Simulation summary

| formula | space group | case | method | result |
|---|---|---|---|---|
| face-centered cubic gold | - | -1.5% axial strain in the [001] direction | OFR2 | bulk resistivity × MFP, basal plane 8.357 10⁻¹⁶ Ω m²; ρ0 × λ (∥ c) 8.476 10⁻¹⁶ Ω m² |
| AgZnSr | P-6m2 | - | DFT-r2SCAN | bulk resistivity × MFP, basal plane 11.21 10⁻¹⁶ Ω m² |
| GaNiTi | I4mm | - | optPBE-vdW | bulk resistivity × MFP, basal plane 13.42 10⁻¹⁶ Ω m²; ρ0 × λ (∥ c) 9.425 10⁻¹⁶ Ω m² |
| CuIrTi | I4mm | at the lattice parameters of TiNiCu | DFT (LDA) | bulk resistivity × MFP, basal plane 26.89 10⁻¹⁶ Ω m²; ρ0 × λ (∥ c) 66.84 10⁻¹⁶ Ω m² |
| SrPt2Al | R-3m | - | DFT-r2SCAN | bulk resistivity × MFP, basal plane 12.16 10⁻¹⁶ Ω m²; ρ0 × λ (∥ c) 35.73 10⁻¹⁶ Ω m² |
| BaPtP | P-6m2 | - | DFT-r2SCAN | bulk resistivity × MFP, basal plane 12.15 10⁻¹⁶ Ω m²; ρ0 × λ (∥ c) 120.0 10⁻¹⁶ Ω m² |
| Al4CuMo | P4/mmm | - | DFT-PBEsol | bulk resistivity × MFP, basal plane 14.68 10⁻¹⁶ Ω m²; ρ0 × λ (∥ c) 15.05 10⁻¹⁶ Ω m²; Poisson's ratio (Hill) 0.379 |
| CuNiCaSi2 | I-4m2 | - | DFT-PBEsol | bulk resistivity × MFP, basal plane 10.13 10⁻¹⁶ Ω m²; ρ0 × λ (∥ c) 9.759 10⁻¹⁶ Ω m²; Poisson's ratio (Hill) 0.277; polycrystalline P-wave velocity 6.321 km s⁻¹; polycrystalline shear wave velocity 3.513 km s⁻¹; Debye temperature ΘD from the average sound velocity 469.1 K |
| Mg3Ir2Ag | P4/mmm | - | DFT-PBEsol | bulk resistivity × MFP, basal plane 12.41 10⁻¹⁶ Ω m²; ρ0 × λ (∥ c) 13.92 10⁻¹⁶ Ω m²; Poisson's ratio (Hill) 0.290; polycrystalline P-wave velocity 4.393 km s⁻¹; polycrystalline shear wave velocity 2.387 km s⁻¹; Debye temperature ΘD from the average sound velocity 317.8 K |
| CaBa | P6_3/mmc | at the lattice parameters of BaSr | DFT-r2SCAN | bulk resistivity × MFP, basal plane 25.18 10⁻¹⁶ Ω m²; ρ0 × λ (∥ c) 52.94 10⁻¹⁶ Ω m² |
| RuNb2N | P-6m2 | - | r²SCAN+rVV10 | bulk resistivity × MFP, basal plane 6.292 10⁻¹⁶ Ω m²; ρ0 × λ (∥ c) 15.12 10⁻¹⁶ Ω m² |
| TiPdCu | I4mm | - | DFT-r2SCAN | bulk resistivity × MFP, basal plane 13.25 10⁻¹⁶ Ω m²; ρ0 × λ (∥ c) 19.37 10⁻¹⁶ Ω m² |
| ZnNb2Ta3 | P4/mmm | - | DFT-PBEsol | bulk resistivity × MFP, basal plane 6.329 10⁻¹⁶ Ω m²; ρ0 × λ (∥ c) 15.55 10⁻¹⁶ Ω m²; Poisson's ratio (Hill) 0.358; polycrystalline P-wave velocity 4.513 km s⁻¹; polycrystalline shear wave velocity 2.124 km s⁻¹; Debye temperature ΘD from the average sound velocity 277.2 K |
| Pt2MgSi | I4/mmm | - | DFT-PBEsol | bulk resistivity × MFP, basal plane 11.26 10⁻¹⁶ Ω m²; ρ0 × λ (∥ c) 5.975 10⁻¹⁶ Ω m² |
| SrMg2Lu | P4/mmm | - | DFT-PBEsol | bulk resistivity × MFP, basal plane 10.93 10⁻¹⁶ Ω m²; ρ0 × λ (∥ c) 19.27 10⁻¹⁶ Ω m²; Poisson's ratio (Hill) 0.294 |
| Al3Zn2 | R-3m | - | DFT-PBEsol | bulk resistivity × MFP, basal plane 6.152 10⁻¹⁶ Ω m²; ρ0 × λ (∥ c) 6.296 10⁻¹⁶ Ω m²; Poisson's ratio (Hill) 0.358; polycrystalline P-wave velocity 5.141 km s⁻¹; polycrystalline shear wave velocity 2.417 km s⁻¹; Debye temperature ΘD from the average sound velocity 325.1 K |
| ZnRh2Mo | P4/mmm | - | DFT-r2SCAN | bulk resistivity × MFP, basal plane 7.253 10⁻¹⁶ Ω m²; ρ0 × λ (∥ c) 8.458 10⁻¹⁶ Ω m² |
| ZnSrSi | I4_1md | - | DFT-PBEsol | bulk resistivity × MFP, basal plane 18.93 10⁻¹⁶ Ω m²; Poisson's ratio (Hill) 0.235; polycrystalline P-wave velocity 4.892 km s⁻¹; polycrystalline shear wave velocity 2.878 km s⁻¹; Debye temperature ΘD from the average sound velocity 334.7 K |
| ZnSrBa2 | P4/mmm | - | optB88-vdW | bulk resistivity × MFP, basal plane 22.79 10⁻¹⁶ Ω m²; ρ0 × λ (∥ c) 22.52 10⁻¹⁶ Ω m² |
| Sr2IrGaN | P4/mmm | - | DFT-PBEsol | bulk resistivity × MFP, basal plane 14.20 10⁻¹⁶ Ω m²; ρ0 × λ (∥ c) 8.620 10⁻¹⁶ Ω m²; Poisson's ratio (Hill) 0.307; polycrystalline P-wave velocity 4.146 km s⁻¹; polycrystalline shear wave velocity 2.189 km s⁻¹; Debye temperature ΘD from the average sound velocity 261.6 K |
| Mg4IrCu | I422 | - | DFT-PBEsol | bulk resistivity × MFP, basal plane 39.35 10⁻¹⁶ Ω m²; ρ0 × λ (∥ c) 35.97 10⁻¹⁶ Ω m²; Poisson's ratio (Hill) 0.271; polycrystalline P-wave velocity 4.750 km s⁻¹; polycrystalline shear wave velocity 2.663 km s⁻¹; Debye temperature ΘD from the average sound velocity 337.5 K |
| AlV3Nb2 | R-3m | - | DFT-PBEsol | bulk resistivity × MFP, basal plane 9.439 10⁻¹⁶ Ω m²; ρ0 × λ (∥ c) 10.55 10⁻¹⁶ Ω m²; Poisson's ratio (Hill) 0.328; polycrystalline P-wave velocity 6.383 km s⁻¹; polycrystalline shear wave velocity 3.228 km s⁻¹; Debye temperature ΘD from the average sound velocity 438.1 K |
| Au4HfSc | P4/mmm | - | DFT-PBEsol | bulk resistivity × MFP, basal plane 17.54 10⁻¹⁶ Ω m²; ρ0 × λ (∥ c) 148.4 10⁻¹⁶ Ω m²; Poisson's ratio (Hill) 0.323 |
| NbZr2 | I4/mmm | at the lattice parameters of Ta2Nb | BEEF-vdW | bulk resistivity × MFP, basal plane 4.485 10⁻¹⁶ Ω m²; ρ0 × λ (∥ c) 7.202 10⁻¹⁶ Ω m² |
| Ru2HfZr | P4/mmm | - | DFT-r2SCAN | bulk resistivity × MFP, basal plane 21.31 10⁻¹⁶ Ω m²; ρ0 × λ (∥ c) 21.02 10⁻¹⁶ Ω m² |
| Cu2Mo | R-3m | - | DFT-r2SCAN | bulk resistivity × MFP, basal plane 6.083 10⁻¹⁶ Ω m²; ρ0 × λ (∥ c) 7.904 10⁻¹⁶ Ω m² |
| Ga2BaSb | P4mm | - | DFT-r2SCAN | bulk resistivity × MFP, basal plane 24.69 10⁻¹⁶ Ω m²; ρ0 × λ (∥ c) 392.9 10⁻¹⁶ Ω m² |
| AlZn2Au | I-4m2 | at the lattice parameters of CuZn2Al | DFT-r2SCAN | bulk resistivity × MFP, basal plane 8.328 10⁻¹⁶ Ω m²; ρ0 × λ (∥ c) 9.068 10⁻¹⁶ Ω m² |
| BaIrNiAu | R3m | - | DFT-r2SCAN | bulk resistivity × MFP, basal plane 14.59 10⁻¹⁶ Ω m²; ρ0 × λ (∥ c) 108.0 10⁻¹⁶ Ω m² |
| Zn2Ni2NbTi | P-3m1 | - | DFT-PBEsol | bulk resistivity × MFP, basal plane 17.83 10⁻¹⁶ Ω m²; ρ0 × λ (∥ c) 8.325 10⁻¹⁶ Ω m²; Poisson's ratio (Hill) 0.302; polycrystalline P-wave velocity 5.809 km s⁻¹; polycrystalline shear wave velocity 3.094 km s⁻¹; Debye temperature ΘD from the average sound velocity 436.2 K |
| AgVZr | P4/nmm | - | DFT-PBEsol | bulk resistivity × MFP, basal plane 9.864 10⁻¹⁶ Ω m²; ρ0 × λ (∥ c) 18.50 10⁻¹⁶ Ω m²; Poisson's ratio (Hill) 0.376; polycrystalline P-wave velocity 4.636 km s⁻¹; polycrystalline shear wave velocity 2.069 km s⁻¹; Debye temperature ΘD from the average sound velocity 269.1 K |
| NiPd2PtGe2 | P-4m2 | - | DFT-PBEsol | bulk resistivity × MFP, basal plane 27.47 10⁻¹⁶ Ω m²; ρ0 × λ (∥ c) 51.62 10⁻¹⁶ Ω m²; Poisson's ratio (Hill) 0.386; polycrystalline P-wave velocity 4.577 km s⁻¹; polycrystalline shear wave velocity 1.973 km s⁻¹; Debye temperature ΘD from the average sound velocity 272.7 K |